Simulation summary

crystal; symmetry; system; method; remark; substitution energy [eV]
ScSbSe2Te; P1; Pb substituting for Sb (next to 6 Se), 1 in 6; HSE06+D3(BJ); -; -0.05
Mg2C; Fm-3m; Se substituting for C, 1 in 16; mBEEF; -; 0.26
CsCl-type CoSi; Pm-3m; Li substituting for Si, 1 in 16; PBEsol; doubtful; -1.07
tetragonal PtS; -; vanadium-for-Pt substitution, 1-in-16 replacement; HSE06; doubtful: it includes the strain energy of another functional's geometry; -0.91